Computed values

At the HSE06 level, Co2Ni4Al9 (R3) (remark: doubtful: it includes the strain energy of another functional's geometry) shows a mixing enthalpy with respect to P-3m1 Co2Al3 and P-3m1 Ni2Al3 of -8.972 meV per atom.